Calculated properties

| Formula | Symmetry | Method | Result |
|---|---|---|---|
| Zr$_{2}$GaC | R3m, rhombohedral | DFT-PBEsol | direction-averaged ρλ 18.13 10⁻¹⁶ Ω m²; ρλ perpendicular to the c-axis 13.56 10⁻¹⁶ Ω m²; ρ × λ parallel to the c axis 55.55 10⁻¹⁶ Ω m²; ν$_{VRH}$ 0.230; aggregate compressional wave velocity V$_{P}$ 6.169 km s⁻¹; speed of sound (shear waves, polycrystal) 3.652 km s⁻¹ |
| ScPtZn | I4mm, tetragonal | DFT-PBEsol | direction-averaged ρλ 16.65 10⁻¹⁶ Ω m²; ρλ perpendicular to the c-axis 14.09 10⁻¹⁶ Ω m²; ρ × λ parallel to the c axis 26.10 10⁻¹⁶ Ω m²; ν$_{VRH}$ 0.348 |
| MgScPt | I4mm, tetragonal | DFT-PBEsol | direction-averaged ρλ 19.60 10⁻¹⁶ Ω m²; ρλ perpendicular to the c-axis 16.00 10⁻¹⁶ Ω m²; ρ × λ parallel to the c axis 35.61 10⁻¹⁶ Ω m²; ν$_{VRH}$ 0.314; aggregate compressional wave velocity V$_{P}$ 4.117 km s⁻¹; speed of sound (shear waves, polycrystal) 2.145 km s⁻¹ |